Calculated properties

At the r²SCAN+rVV10 with HSE06 band edges level, a film of GdGaO3 (110) on hexagonal GaN (10-10) (remark: 4f levels left out) shows a valence offset (film less substrate) of -1.78 eV and a conduction offset (film less substrate) of 0.841 eV. According to r²SCAN+rVV10 with HSE06 band edges, a film of NaCl (100) on K2MgH4 (001) has a valence offset (film less substrate) of -2.53 eV and a conduction offset (film less substrate) of -0.448 eV. At the r²SCAN+rVV10 with HSE06 band edges level, a film of ZnGa2O4 (110) on Zn2SnO4 (010) [spinel (110)] shows a valence offset (film less substrate) of -1.65 eV and a conduction offset (film less substrate) of -0.0516 eV. At the r²SCAN+rVV10 with HSE06 band edges level, a film of SrTiO3 (110) on AlGaAs2 (100) [zincblende (110)] shows a valence offset (film less substrate) of -3.21 eV and a conduction offset (film less substrate) of -1.62 eV. At the r²SCAN+rVV10 with HSE06 band edges level, Fm-3m MgO(100) on P-3m1 MgBe2N2(10-11) shows a valence offset (film less substrate) of -2.36 eV and a conduction offset (film less substrate) of -1.09 eV. At the r²SCAN+rVV10 with HSE06 band edges level, a film of CaS (100) on orthorhombic perovskite BaTiO3 (100) shows a valence offset (film less substrate) of 1.80 eV and a conduction offset (film less substrate) of 1.68 eV. According to r²SCAN+rVV10 with HSE06 band edges, a film of t-ZrO2 (001) on Ca3WO6 (001) has a valence offset (film less substrate) of -0.681 eV and a conduction offset (film less substrate) of 0.392 eV. According to r²SCAN+rVV10 with HSE06 band edges, a film of KF (100) on CaGa4O7 (110) has a valence offset (film less substrate) of -2.52 eV and a conduction offset (film less substrate) of 1.40 eV. At the r²SCAN+rVV10 with HSE06 band edges level, a film of CuCl (110) on Bi2SiO5 (100), coincidence cell 2 shows a valence offset (film less substrate) of 2.53 eV and a conduction offset (film less substrate) of 1.16 eV. According to r²SCAN+rVV10 with HSE06 band edges, F-43m GaP(110) on Cmc21 Zn2PN3(100) has a valence offset (film less substrate) of 1.11 eV and a conduction offset (film less substrate) of -0.888 eV. According to r²SCAN+rVV10 with HSE06 band edges, P-4m2 AlGaAs2(001) [zincblende (100)] on Pmc21 InGaN2(100) [wurtzite (11-20)] has a valence offset (film less substrate) of 0.469 eV and a conduction offset (film less substrate) of 0.625 eV. At the r²SCAN+rVV10 with HSE06 band edges level, a film of K2SnCl6 (110) on SnO2 (110) shows a valence offset (film less substrate) of -0.282 eV and a conduction offset (film less substrate) of 0.561 eV.